{"formula": "RbLaAl2As2", "sg": "Pm", "case": "Pb substituting for As (3-fold site), 1 in 8", "xc": "DFT (PBEsol)", "calculated HOMO-LUMO gap [eV]": 0.000}
{"formula": "rock-salt PbTe", "sg": "Fm-3m, no. 225", "case": "Pb(Te)⁰ defect, 32 atoms/cell", "xc": "DFT (PBEsol)", "average outward displacement of the defect's nearest neighbors [angstrom]": 0.013, "largest host-atom relaxation distance [angstrom]": 0.013}
{"formula": "WSeTe", "case": "Sb substituting for W in a sheet, 1 in 12", "xc": "vdW-DF-cx", "remark": "doubtful", "calculated largest E_g near the Fermi energy [eV]": 0.304}
{"formula": "CaAlSi", "case": "(11-20)-oriented film, thickness ≈ 10 Å, indices referred to the ordered cell, Ba substituted for the outermost Ca", "xc": "r2SCAN meta-GGA", "calculated VBM–CBM gap [eV]": 0.00}
{"formula": "α-As (11-20)", "case": "5.7 Å thick film", "xc": "DFT (PBE)", "mean NN distance [angstrom]": 2.390, "film thickness measured between the outermost atomic centers [angstrom]": 3.525, "minimum distance between any two atoms [angstrom]": 2.291}
{"formula": "MgPbI4", "sg": "P-3m1, no. 164", "xc": "PBE+D3(BJ)", "lattice parameter a [angstrom]": 4.295, "cell length c [angstrom]": 14.03}
{"formula": "TaNbN2", "sg": "P-3m1", "case": "(10-10) surface, 5.1 Å film", "xc": "DFT (PBEsol)", "remark": "doubtful: it includes the strain energy of another functional's geometry", "E_surf [J/m²]": 2.47}
{"formula": "BiSbTe3", "case": "Te(Bi)⁰ defect in a sheet, 20 atoms/cell", "xc": "r2SCAN meta-GGA", "remark": "doubtful", "net spin magnetization integrated over the cell [μB]": 0.058, "maximum atom-resolved spin moment [μB]": 0.015}